Computed values

Formula & Space group & System & Theory & Remark & Electron effective mass [m_0] \\
\hline
orthorhombic Sc$_{2}$AlN$_{3}$ & Immm & +1% (001) biaxial strain & DFT (PBE) & doubtful & 0.31 \\
tetragonal YIn$_{4}$N$_{5}$ & I4/m & -1.5% (001) biaxial strain & r2SCAN meta-GGA & - & 0.14 \\
orthorhombic BaSi$_{6}$N$_{8}$ & Imm2 & - & GLLB-SC & - & 1.21 \\
CdSnO3 & C2/m & -1.2% uniaxial strain along [010] & r2SCAN meta-GGA & - & 0.21 \\
rhombohedral KLi$_{6}$BiO$_{6}$ & R$\bar{3}$m & uniaxial strain ∥ [1$\bar{1}$00]: +1.5% & DFT (PBEsol) & - & 0.49 \\
AlN & - & +3.6% shear, axes [0001] and [11$\bar{2}$0] & r2SCAN meta-GGA & - & 0.31 \\
ordered SnS$_{1.8}$Se$_{0.2}$ & - & free-standing 2D crystal, biaxially strained in plane by +2% & DFT (PBEsol) & doubtful & 0.37 \\
tetragonal Ca$_{2}$LuTaO$_{6}$ & P4/mmm & - & DFT (PBE) & doubtful & 0.47 \\
InGa2Al2As5 & Cm & - & r2SCAN meta-GGA & - & 0.07 \\
NaLi2CuTiSe4 & P-42m & - & GLLB-SC & - & 1.32 \\
orthorhombic W$_{2}$TeO$_{9}$ & Cmmm & - & DFT (PBEsol) & doubtful & 0.24 \\
Mg6ZnS7 & R-3m & - & PBEsol+D3(BJ) & - & 0.40 \\
otavite (CdCO$_{3}$) & R$\bar{3}$c & +4.5% (0001) biaxial strain & MS2 & - & 0.50 \\
orthorhombic Ba$_{3}$In$_{2}$O$_{3}$S$_{3}$ & Imm2 & - & r2SCAN meta-GGA & - & 0.42 \\
InGa3O6 & Cm & -1% uniaxial strain along [100] & DFT (PBE) & - & 0.20 \\
monoclinic GeSi$_{2}$N$_{4}$ & Cc & -1% (001) biaxial strain & GFN1-xTB (tight binding) & - & 0.72 \\
orthorhombic Si$_{2}$As$_{2}$O & Cmc2$_{1}$ & - & DFT (PBEsol) & - & 0.37 \\
rhombohedral ZnSiN$_{2}$ & R3m & - & PBE+D3(BJ) & - & 0.22 \\
Mg2Cd2ZnHgTe6 & C2 & +1% biaxial strain in the (100) plane, other dimensions held & DFT-LDA & - & 0.08 \\
orthorhombic Ba$_{2}$SrTi$_{3}$O$_{9}$ & Cmmm & - & DFT (PBEsol) & - & 0.55 \\
cubic CsPbBr3 & Pm-3m & +3% shear strain between [110] and [001] & DFT (PBEsol) & doubtful: the result may have an error that comes from the set-up or the analysis & 0.21 \\
orthorhombic ordered GaP$_{0.5}$As$_{0.5}$ & Pmn2$_{1}$ & -2% (001) biaxial strain & PBEsol+D3 & doubtful: the k-points may have missed a band edge, or a crossing of bands & 0.08 \\
wolframite-type ScNbO4 & P2/c & +2% biaxial strain in the (001) plane & r2SCAN meta-GGA & - & 1.71 \\
BaSrZr2O6 & Imm2 & at 4 GPa & DFT-LDA & - & 0.62 \\
tetragonal ordered GeZr$_{0.5}$Ti$_{0.5}$O$_{3}$ & P4/mmm & - & DFT (PBE) & - & 0.27 \\
InGa2AlO6 & R3 & - & DFT-LDA & - & 0.26 \\
rhombohedral GaAlO$_{3}$ & R3c & - & DFT (PBE) & - & 0.32 \\
trigonal Hf$_{2}$N$_{2}$Se & P$\bar{3}$m1 & keeping the Hf$_{2}$N$_{2}$S lattice & TPSS & - & 0.43 \\
trigonal Mg$_{2}$CdZn$_{3}$O$_{6}$ & P3m1 & - & PBE+U & - & 0.26 \\
monoclinic CdMg$_{5}$Te$_{6}$ & C2 & +2% strain along [010], no Poisson relaxation & r2SCAN meta-GGA & - & 0.36 \\
trigonal Al$_{3}$As$_{2}$P & P3m1 & - & DFT (PBE) & - & 0.33 \\
tetragonal SrPbTi$_{2}$O$_{6}$ & P4mm & - & DFT (PBEsol) & doubtful & 0.63 \\